Calculated properties

We ran DFT (PBEsol) on a neutral W-on-Mo antisite in WMoGe2Si2 [Amm2] (36-atom cell) and found that its density of states within about 0.4 eV of the Fermi energy is 0.186 states/eV per atom.

We ran DFT (PBEsol) on niobium at the tungsten position (site 1 of 3) in Mo1 O12 W3 [P4] (1/6 substitution) and found that its unit cell dimension a is 5.324 Å, its lattice constant c is 7.942 Å, its mean distance between the dopant and its 5 nearest neighbours is 1.920 Å and its relative variation of the volume per atom is 4.152 %.

We ran RPBE on Ca1 Cd3 Cl12 Rb4 [Im-3m] (remark: doubtful: it includes the strain energy of another functional's geometry) and found that its mixing enthalpy with respect to Pm-3m RbCaCl3 and Pm-3m RbCdCl3 is 0.602 meV per atom.

When a neutral hydrogen interstitial in Ge3 Si5 W4 [Cm] (supercell size: 36 atoms) is calculated with DFT (r2SCAN), the density of states within about 0.4 eV of the Fermi energy is 0.145 states/eV per atom.

When a neutral carbon interstitial in rock-salt zirconium(III) nitride (supercell size: 32 atoms) is calculated with DFT (PBEsol), the density of states within about 0.4 eV of the Fermi energy is 0.294 states/eV per atom.

We ran DFT (PBE) on Co1 Ti1 [Pm-3m] (remark: doubtful) and found that its magnetic moment per atom is 0.35 μB per atom.

When an As1 Cd1 P1 Sn1(11-20) slab [R3m] (4.2 Å thick film) is calculated with DFT (PBE) (remark: doubtful: it includes the strain energy of another functional's geometry), the E_surf is 0.29 J m-2.

We ran DFT (PBE) on Al4AsPSb2 [Cm] (remark: doubtful) and found that its static εr is 12.7.